Within optB86b-vdW on r²SCAN geometries, iron hopping between interstitial positions in Ti2AlN (space group P63/mmc, No. 194) is found to have a magnetic moment of Fe (in the lowest state) of 0.9 μB.

Within PBEsol on r²SCAN geometries, a Fe_Ta center in TaSi2 (space group P6222, No. 180) is found to have a magnetic moment of Fe of 0 μB.